a single V adatom on Hf(0001) / DFT-PBEsol / distance to the nearest Hf atom (at the easiest hop's saddle) 2.62 Å / height above the clean surface's outermost atom (at the easiest hop's saddle) 1.96 Å / magnitude of its Hirshfeld spin moment (at the easiest hop's saddle) 2.77 μB